rev-vdW-DF2 gives a 2D form of TaS2 (tantalum sulfide) [R-3m] (2 layers) an energy of cleavage of 0.54 J/m^2.